First-principles data

Crystal, System, Functional, Product-state bond length of the newly formed Si–C bond [Å], Product-state bond length of the newly formed H–Si bond [Å]
"stepped (000-1) surface of 4H-SiC (bilayer step height), all other surface sites capped by H", "reaction SiHCl3(g) → SiCl3* + H* (dissociative adsorption; SiCl3 goes to the C atom and H to the Si atom) at an atom of a step's edge and a top atom bonded to it (bare Si and bare C), 2.62 nm² supercell", r2SCAN+rVV10, 1.84, 1.49